Computed values

cubic Al2 C1 Nb4 (Fd-3m, No. 227) | r2SCAN meta-GGA | avg. Bader vol. (Nb) 16.7 Å3 | avg. Bader vol. (Al) 14.2 Å3 | avg. Bader vol. (C) 12.4 Å3
trigonal Ge1 I6 Mg2 (P-31m, No. 162) | r²SCAN+rVV10 | avg. Bader vol. (Mg) 6.5 Å3 | avg. Bader vol. (Ge) 19.0 Å3 | avg. Bader vol. (I) 46.7 Å3
orthorhombic Cr1 Ni2 S4 (Imma, No. 74) | r2SCAN meta-GGA | avg. Bader vol. (Ni) 11.1 Å3 | avg. Bader vol. (Cr) 9.2 Å3 | avg. Bader vol. (S) 20.0 Å3
orthorhombic O6 W1 Y2 (P212121, No. 19) | r2SCAN meta-GGA | avg. Bader vol. (Y) 12.4 Å3 | avg. Bader vol. (W) 8.8 Å3 | avg. Bader vol. (O) 13.9 Å3
ZnGe2P (Pmm2) | r2SCAN meta-GGA | avg. Bader vol. (Zn) 16.4 Å3 | avg. Bader vol. (Ge) 21.8 Å3 | avg. Bader vol. (P) 24.0 Å3
rhombohedral Ba1 F1 Pt1 (R-3m, No. 166) | r2SCAN meta-GGA | avg. Bader vol. (Ba) 25.7 Å3 | avg. Bader vol. (Pt) 25.9 Å3 | avg. Bader vol. (F) 16.6 Å3
Mn6C2N (P-31m) | r2SCAN meta-GGA | avg. Bader vol. (Mn) 10.6 Å3 | avg. Bader vol. (C) 9.5 Å3 | avg. Bader vol. (N) 9.5 Å3
Ba3V2O8 (R-3m) | r2SCAN meta-GGA | avg. Bader vol. (Ba) 23.1 Å3 | avg. Bader vol. (V) 7.4 Å3 | avg. Bader vol. (O) 15.3 Å3
cubic C1 Ga1 Sm3 (Pm-3m, No. 221) | r2SCAN meta-GGA | avg. Bader vol. (Sm) 21.5 Å3 | avg. Bader vol. (Ga) 41.7 Å3 | avg. Bader vol. (C) 17.4 Å3
rhombohedral Mn1 Se6 Zr3 (R-3, No. 148) | r2SCAN meta-GGA | avg. Bader vol. (Mn) 12.3 Å3 | avg. Bader vol. (Zr) 13.8 Å3 | avg. Bader vol. (Se) 30.0 Å3
rhombohedral Pt1 Ru2 Y4 (R-3m, No. 166) | r2SCAN meta-GGA | avg. Bader vol. (Y) 16.5 Å3 | avg. Bader vol. (Ru) 32.3 Å3 | avg. Bader vol. (Pt) 26.7 Å3
Rb3CdSn4 (Pmmn) | r2SCAN meta-GGA | avg. Bader vol. (Rb) 33.5 Å3 | avg. Bader vol. (Cd) 31.9 Å3 | avg. Bader vol. (Sn) 47.8 Å3